Calculated properties

formula	space group	case	functional	remark	result
amorphous 3:2:1 indium-gallium-zinc oxide	-	metal with a share of the trapped electrons at an O vacancy holding one H (charge -1; with two electrons trapped on metals)	r2SCAN ΔSCF	not checked against measurements; a learned potential made the glass; without the cell's charged background, about 0.2 eV higher per unit of positive charge; most sites may ionize in a larger cell; some sites include a lasting rearrangement of the glass; most sites are probably less stable than at charge +1	core-level In 3d binding-energy shift (relative to its element's mean in the defect-free film, lowest of 39 sites where that is In) -1.01 eV; core-level In 3d binding-energy shift (relative to its element's mean in the defect-free film, highest of 39 sites where that is In) 0.00 eV; core-level In 3d binding-energy shift (relative to its element's mean in the defect-free film, mean over the 10 sites where it's bonded to 3 O) -0.45 eV; core-level In 3d binding-energy shift (relative to its element's mean in the defect-free film, mean over the 14 sites where it's bonded to 4 O) -0.43 eV; core-level In 3d binding-energy shift (relative to its element's mean in the defect-free film, mean over the 3 sites where it's bonded to 4 O and 1 H) -0.35 eV; core-level In 3d binding-energy shift (relative to its element's mean in the defect-free film, mean over the 10 sites where it's bonded to 5 O) -0.47 eV
Hf–O bond cleavage in Hf(OH)F₂-OHf(OH)₃ (a cluster model of HfO₂) by H₃PO₄ in aqueous solution	-	3 further explicit waters, etchant at 1 mol/L, a path on which the metal first binds the new group	ωB97M-V/C-PCM//B3LYP-D4	this method missed its lab check; the change with temperature is unreliable; the metal has fewer neighbors than in many solids, so may react far more easily than its film; the metal may hold too few waters; ωB97M-V's barriers on metals are below measured ones; forms with a further bridge, which can be much lower, were left out	log10 of the Eyring rate per bond in s⁻¹ (80 °C, 1 mol/L of etchant) -1.6; log10 of the Eyring rate per bond in s⁻¹ (160 °C, 1 mol/L of etchant) 0.6
4H-SiC	P6₃mc	Al_{Si}–As_{Si} pair, 4H polytype, charge 0, on the Si site with 4 C at 1.89 to 1.90 Å and the Si site with 4 C at 1.88 to 1.89 Å, atom: Al with 4 C at 1.97 to 1.99 Å, part of the defect	r2SCAN ΔSCF	such values missed their lab check, which had only other elements	core-level Al 2p binding-energy shift (relative to Al on Si's site at charge -1) 0.42 eV; initial-state part of the Al 2p shift (relative to Al on Si's site at charge -1) 0.42 eV; final-state (screening) part of the Al 2p shift (relative to Al on Si's site at charge -1) 0.00 eV
gas-phase dissociative ionization e⁻ + VH(vinyl)3 → V(vinyl)3 + H⁺ + 2 e⁻	-	-	PBE0-D3(BJ)//ωB97X-D3(BJ)	not checked against measurements	thermochemical threshold energy at 0 K 15.49 eV
oxygen-vacancy–fluorine complex near the interface of m-HfO₂(001) grown on a-SiO₂	-	1.5 Å into the monoclinic HfO2 from interface 1	r2SCAN meta-GGA	one site in one model; the same calculation in HSE06 missed its lab check	transition level above valence band of monoclinic HfO2 (+1/-1) 4.09 eV
zinc-blende BP	F4̄3m	Cr_{B}	DD-RSH-CAM	unreliable, as a larger cell changes the relaxation energy greatly; this method missed its lab check on levels	relaxation energy (electron capture at charge +1) 0.28 eV
gaseous InMe3(PMe3)	-	name: trimethyl(trimethylphosphine)indium	G0W0@ωB97X-D3(BJ)//ωB97X-D3(BJ)	not checked against measurements	binding energy of occupied level 2 (counted from the highest, with levels of like energy grouped) 9.1 eV; binding energy of occupied level 3 (counted from the highest, with levels of like energy grouped) 12.7 eV; binding energy of occupied level 4 (counted from the highest, with levels of like energy grouped) 12.8 eV; binding energy of occupied level 5 (counted from the highest, with levels of like energy grouped) 13.0 eV; binding energy of occupied level 6 (counted from the highest, with levels of like energy grouped) 14.4 eV; binding energy of occupied level 7 (counted from the highest, with levels of like energy grouped) 14.9 eV
amorphous-phase CaMgSi₂O₆	-	reaction Si-O + NH3 → Si-NH2 + H-O of one molecule with one Si-O bond, at one 1.6 Å bond picked as typical, with the attacked Si bonded to 4 O, and the leaving O to 1 Si, 1 Mg and 1 Ca at angles of 118° and 144° to the bond	transition-state theory on r2SCAN+rVV10	not checked against measurements; a learned potential made the glass; other bonds change too; may be several orders of magnitude too high; the search is unsure in glasses with a metal; leaves out any barrier to the bond's final parting; no tunnelling or back reaction	log10 of the rate per bond in s⁻¹ (in equilibrium with the gas at 1 bar, 25 °C) -29.8
an adatom of Pt on free-standing monolayer 1T-PtS2	-	-	HSE06 hybrid DFT	not checked against measurements	binding energy of the free neutral atom to the sheet (positive if bound) 2.59 eV
single W adatom on the Cu_0.75Mg_0.25 top layer of Cu(100)	-	-	r2SCAN+rVV10	the adatom is metastable, as it's lower once it enters or rearranges the surface; functionals disagree on its spin; the added element's arrangement is assumed	energy change on exchange with a surface atom -1.853 eV
Ta(CH₃O)₄(NH₂)* → Ta(CH₃OH)(CH₃O)₃(NH)* on the N-terminated ε-TaN(101̄1) surface	-	-	optB88-vdW//rev-vdW-DF2	this method puts whole depositions too far uphill; a bond is so stretched that an adsorbate may be little more than its pieces	reaction energy (each species adsorbed separately) 0.61 eV
theta-Al₂O₃	-	V_{Al}–Hᵢ pair, charge 0, spin 1, on the Al site with 4 O at a mean 1.77 Å, about C1 symmetry, nucleus: O with 2 Al at 1.90 Å, with the most spin	PBEsol on HSE06 geometries	-	isotropic ¹⁷O hyperfine coupling a -14.5 MHz; axial ¹⁷O hyperfine coupling b (A∥ = a + 2b) -55.1 MHz; quadrupole coupling eQVzz/h of ¹⁷O -12.4 MHz; net spin on the atom (in its Voronoi cell) 0.765 electrons